DFT results

Within DFT (LDA), perovskite SrTiO3 with 2 In for Ti and 1 O vacancy in 8 formula units (lowest arrangement found, stress-free, space group P1, pseudocubic axes a ≤ b ≤ c) (remark: the same calculation in r2SCAN+rVV10 missed its lab check; the cell is polar, so this may be a frozen ferroelectric's response; omits the quantum motion that keeps real SrTiO3 non-polar) is found to have a soft-mode share of the ionic permittivity along a of 0.11.